[HSE06] La₂GeS₅ (space group No. 14): theoretical least direct gap = 3.16 eV, theoretical band gap with spin-orbit coupling = 3.02 eV
[r²SCAN+rVV10] InSn2Bi (space group I4/mmm): field gradient Vzz (In) = 1.58 ×10²¹ V/m², field gradient's asymmetry (In) = 0.05, quadrupole coupling size (In) = 29.4 MHz, highest NQR line (In) = 4.90 MHz, field gradient Vzz (Sn) = 5.93 ×10²¹ V/m², field gradient's asymmetry (Sn) = 0.54
[r²SCAN+rVV10] C₁₂H₁₄Cl₂N₂Pd (space group No. 2): electrons per atom (filled shells, C 2p) = 2.8, band centre from the valence band top (filled shells, C 2p) = -5.03 eV, electrons per atom (filled shells, Cl 3p) = 5.6, band centre from the valence band top (filled shells, Cl 3p) = -1.70 eV
[r²SCAN+rVV10] La₂TeS₂ (space group No. 71): energy above hull = 106 meV/atom, cohesive energy = 5.66 eV/atom, density = 4.37 g/cm³, formation energy with spin-orbit coupling = -2.237 eV/atom